DFT results

- gaseous NClBr⁻, triplet, in loosely held pieces, anion of: bromochloronitrogen: ωB97X-D3(BJ) N partial atomic charge (Hirshfeld) -0.21 e, Cl partial atomic charge (Hirshfeld) 0.10 e, Br partial atomic charge (Hirshfeld) -0.89 e, Hirshfeld spin density on N 1.51, Hirshfeld spin density on Cl 0.48, Hirshfeld spin density on Br 0.01